Compound & Space group & System & Theory & Remark & Result \\
\hline
ordered MoS$_{0.25}$Se$_{0.25}$Te$_{1.5}$ & Pm & [010] axis strained uniaxially by -1% & r2SCAN+D3(BJ) & - & lattice parameter along the a axis 6.001 Å; b lattice parameter 3.422 Å; c-axis lattice parameter 13.77 Å; density ρ 7.404 g/cm³; average nearest-neighbor distance 2.624 Å; smallest first-neighbour distance of molybdenum 2.434 Å \\
GaAl2P2As & Cm & +3% biaxial strain in the (001) plane & GFN1-xTB (tight binding) & - & volume 23 Å^3/atom \\
TaSnS4 & P-6m2 & - & DFT (LDA) & - & volume 19 Å^3/atom \\
C16 NiZr$_2$ & I4/mcm & (001) in-plane biaxial strain of +0.8% & MACE-MPA-0 (machine-learned potential) & - & elastic strain energy 1.385 meV/atom; mean in-plane stress σ$_∥$ (positive = tensile) 1.481 GPa \\
Zn$_3$CaO$_4$ & Pm & - & DFT-PBE & - & compression modulus 108 GPa \\
AgYF$_4$ & R$\bar{3}$m & - & SevenNet-0 (machine-learned potential) & - & G$_{Hill}$ 20.60 GPa; Young's modulus (Voigt–Reuss–Hill average) 55.88 GPa; elastic stiffness constant C$_{11}$ 124.7 GPa; elastic stiffness constant C$_{12}$ 60.68 GPa; elastic stiffness constant C$_{13}$ 41.84 GPa; elastic stiffness constant C$_{33}$ 74.63 GPa \\
WSeTe & - & 2D sheet, ε = +2.25% along the shortest lattice translation, zero transverse strain & Stillinger-Weber (force field) & without LO-TO splitting & maximum zone-center phonon frequency (no LO-TO splitting) 343 cm⁻¹ \\
Sn$_4$Ir$_3$Fe & R3 & (0001) in-plane biaxial strain of +0.8% & DFT-PBEsol & not the ground state & computed energy gap 0.0 eV \\
ZnMgGeO$_4$ & I2$_1$2$_1$2$_1$ & [010] axis strained uniaxially by +2.4% & HSE06@PBE & - & computed energy gap 4.2 eV \\
ordered Ge$_{0.25}$Si$_{0.75}$ & P$\bar{4}$m2 & - & DFT-PBEsol & - & volume 21 Å^3/atom \\
ReEuBC & Pmmn & - & PBE+U & - & volume 14 Å^3/atom \\
WMoN2 & Pnnm & -0.8% biaxial strain in the (001) plane & DFT-PBE & doubtful & elastic strain energy 2.995 meV/atom \\